Calculated properties

## tetragonal KNbO3(001) film (space group P4mm) between two short-circuited SrO-terminated SrNbO3(001) electrodes, 17 cation planes thick, ending in NbO2, cubic perovskite SrNbO3 strained to fit the film, abrupt single-domain model, at the interface that the polarization points toward
r2SCAN+rVV10 results
remark: not checked against measurements
Nb(film)–Sr(electrode) contacts per unit interface area: 25.4 per nm²
length of the shortest contact between niobium in the film and strontium in the electrode: 3.45 Å
average Nb(film)–Sr(electrode) contact distance: 3.45 Å
K(film)–Sr(electrode) contacts per unit interface area: 6.3 per nm²
length of the shortest contact between potassium in the film and strontium in the electrode: 4.05 Å
average K(film)–Sr(electrode) contact distance: 4.05 Å

## tetragonal KNbO3(001) film (space group P4mm) between two short-circuited SrO-terminated SrIrO3(001) electrodes, 17 cation planes thick, ending in NbO2, cubic perovskite SrIrO3 strained to fit the film, abrupt single-domain model, at the interface that the polarization points away from
r2SCAN+rVV10 results
remark: not checked against measurements
Nb(film)–Sr(electrode) contacts per unit interface area: 25.4 per nm²
length of the shortest contact between niobium in the film and strontium in the electrode: 3.53 Å
average Nb(film)–Sr(electrode) contact distance: 3.53 Å
K(film)–Sr(electrode) contacts per unit interface area: 6.3 per nm²
length of the shortest contact between potassium in the film and strontium in the electrode: 4.14 Å
average K(film)–Sr(electrode) contact distance: 4.14 Å

## tetragonal KNbO3(001) film (space group P4mm) between two short-circuited SrO-terminated SrRuO3(001) electrodes, 17 cation planes thick, ending in NbO2, cubic perovskite SrRuO3 strained to fit the film, abrupt single-domain model, at the interface that the polarization points toward
r2SCAN+rVV10 results
remark: not checked against measurements
Nb(film)–Sr(electrode) contacts per unit interface area: 25.4 per nm²
length of the shortest contact between niobium in the film and strontium in the electrode: 3.54 Å
average Nb(film)–Sr(electrode) contact distance: 3.54 Å
K(film)–Sr(electrode) contacts per unit interface area: 6.3 per nm²
length of the shortest contact between potassium in the film and strontium in the electrode: 4.18 Å
average K(film)–Sr(electrode) contact distance: 4.18 Å

## tetragonal KNbO3(001) film (space group P4mm) between two short-circuited SrO-terminated SrVO3(001) electrodes, 17 cation planes thick, ending in NbO2, cubic perovskite SrVO3 strained to fit the film, abrupt single-domain model, at the interface that the polarization points toward
r2SCAN+rVV10 results
remark: not checked against measurements
Nb(film)–Sr(electrode) contacts per unit interface area: 25.4 per nm²
length of the shortest contact between niobium in the film and strontium in the electrode: 3.50 Å
average Nb(film)–Sr(electrode) contact distance: 3.50 Å
K(film)–Sr(electrode) contacts per unit interface area: 6.3 per nm²
length of the shortest contact between potassium in the film and strontium in the electrode: 4.08 Å
average K(film)–Sr(electrode) contact distance: 4.08 Å